We ran PBEsol ΔSCF on HSE06+D3(BJ) geometries on an S atom (bonded to 3 Mo at 2.35 to 2.36 Å; 1.0 Å from the defect's centre; 1.6 Å into the monolayer MoS2 from the interface) at an S vacancy (charge 0; 1.5 Å into the monolayer MoS2 from the interface) in a stack of 1L MoS₂ covered by amorphous SiO₂ (remark: atoms' shifts narrowly missed their lab check; one small model of the interface; includes a wider rearrangement of the stack; atoms move off their sites) and found that its core-level S 2p binding-energy shift (relative to the mean line inside the monolayer MoS2 without the defect) is -0.12 eV, its initial-state part of the S 2p shift (relative to the mean line inside the monolayer MoS2 without the defect) is -0.16 eV and its final-state (screening) part of the S 2p shift (relative to the mean line inside the monolayer MoS2 without the defect) is 0.04 eV. When F on O's site next to N on O's site in rutile SnO2 (P42/mnm) (charge +1, spin 1/2, about C2v symmetry) is calculated with HSE06 hybrid DFT, the net spin on all the F atoms is 0.00 electrons, the net spin on all the N atoms is 0.94 electrons, the net spin on all the O atoms is 0.09 electrons and the net spin on all the Sn atoms is -0.02 electrons. When TiO₂-ended tetragonal SrTiO₃(001) after HF adsorption at 7.4 per nm² on the bare surface (surface area of 1.21 nm² per cell) is calculated with r2SCAN+rVV10 (remark: a rebuilt layer, which a real surface needn't reach; from a provisional projection), the mean ICOHP of the intact back bonds to Ti before the modification (lifted surface O bonded to 2 H of the added atoms) is -4.26 eV and the mean ICOHP of the intact back bonds to Ti after the modification (lifted surface O bonded to 2 H of the added atoms) is -2.76 eV. We ran HSE06 hybrid DFT on Tc on Zr's site in monoclinic ZrO2 (P21/c) (net spin 2 μB at charge -3 and 1 μB at charge -4, in a metastable form at charge -4) (remark: one charge is never the lowest (negative U); the spin is unsure; one charge would lose its carrier to a band; such values missed their lab check) and found that its relaxation energy (charge -3, from the geometry of charge -4) is 1.33 eV, its Huang Rhys factor (charge -3, from the geometry of charge -4) is 43, its effective phonon energy (charge -3, along the -3/-4 configuration coordinate) is 27 meV and its effective phonon energy (charge -4, along the -3/-4 configuration coordinate) is 27 meV. We ran r2SCAN+rVV10 on a V_S–F pair near the amorphous HfO₂/1L WS₂ heterointerface (1.5 Å from interface 1 in monolayer WS₂) (remark: one site in one model; not checked against measurements) and found that its passivation reaction energy (negative if exothermic) exchanging atoms with F2 molecules (Fermi level at mid-gap of monolayer WS2) is -3.62 eV and its passivation reaction energy (negative if exothermic) from HF, releasing 1/2 H2 (Fermi level at mid-gap of monolayer WS2) is -0.80 eV. When an In atom (bonded to 5 O; 3.62 Å from the defect) at an O vacancy (charge +2; the missing O was bonded to 2 In and 1 Zn; nearest metals Zn at 2.2 Å, In at 2.3 Å, In at 2.4 Å, Zn at 2.7 Å and In at 3.0 Å) in In-Ga-Zn oxide (amorphous, 3:1:2 metal atomic ratio) is calculated with r2SCAN meta-GGA (remark: such values missed their lab check, which had only other elements; a learned potential made the glass; includes a lasting rearrangement of the glass), the quadrupole coupling C_Q of ¹¹⁵In is -113 MHz and the field-gradient asymmetry η is 0.83. When a short-circuited RhAl(001)/Zn₀.₆₇Mg₀.₃₃O(0001)/RhAl(001) capacitor with a wurtzite film and Rh-terminated electrodes (8-cation-plane alloy film, zigzag-chain minority-cation order, CsCl-type RhAl strained to match, abrupt contacts, single-domain state) is calculated with RPBE on r2SCAN+rVV10 geometries (remark: the same calculation in r2SCAN+rVV10 missed its lab check; the electrode is strained by up to 5.8%; a band edge may be pinned at the Fermi level; includes any change in the interface's bonding), the change in the electron barrier on polarization switching (pointing away from the electrode minus toward it) is -0.24 eV. We ran r2SCAN+rVV10 on a ferroelectric Pca2_1 Hf₀.₅Zr₀.₅O₂(001) film sandwiched between Ti-terminated TiN(111) electrodes under short-circuit conditions (8 cation planes thick, ordered alloy, rock-salt TiN strained to fit the film, abrupt single-domain model, polarization counted from cubic fluorite, with 1/2 O removed and 1/2 F added for each outermost cation at its top interface, polarized toward the top interface, planes counted from the interface that the polarization points away from) (remark: not checked against measurements) and found that its out-of-plane polar cation-anion offset in cation plane 2 is 0.27 Å, its out-of-plane polar cation-anion offset in cation plane 3 is 0.28 Å, its out-of-plane polar cation-anion offset in cation plane 4 is 0.28 Å, its out-of-plane polar cation-anion offset in cation plane 5 is 0.28 Å, its out-of-plane polar cation-anion offset in cation plane 6 is 0.28 Å and its out-of-plane polar cation-anion offset in cation plane 7 is 0.27 Å.